Task: estimate the TASK result for interstitial O near the a-HfO2/a-InGa3Zn2O8 interface (2.5 Å into the amorphous HfO2 from interface 1, bonded to 2 Hf + 1 O at charge +2, bonded to 3 Hf + 1 Zn at charge -2) (remark: one site in one model; one charge is only metastable; the glass itself may hold the carrier; the defect moves or rebonds away from this site; its depth differs with its charge; the same calculation in HSE06 missed its lab check).
Answer: thermodynamic charge-state transition energy (+2/0) measured from the valence band top of amorphous InGa3Zn2O8 0.37 eV

Q: What does r²SCAN give for Zn on Al's site near the interface of amorphous Al2O3 on amorphous InGa3Zn2O8 (4.8 Å into the amorphous Al2O3 from interface 2, at a site bonded to 5 O) (remark: one site in one model; the same calculation in HSE06 missed its lab check)?
A: The thermodynamic charge-state transition energy (0/-1) measured from the valence band top of amorphous InGa3Zn2O8 is 0.53 eV.